Simulation summary

W2MoS4Te2, neutral Te-on-S antisite defect (site 4 of 4) in a sheet, supercell size: 27 atoms | DFT-r2SCAN (remark: doubtful) | IP: 4.95 eV
BaPtTeO6 (P312), (11-20) facet, 7.9 Å thick | HISS (remark: doubtful: the cells may differ in a second way, such as a distortion that only some of them made, so their differences needn't come from the stated change) | IP: 7.24 eV
Cd4HgS3Se2 (R3m), (010) facet, 8.4 Å thick | vdW-DF2 | IP: 5.88 eV
AsS2 (C2), isolated sheet, number of layers: 3 | mTASK | IP: 5.84 eV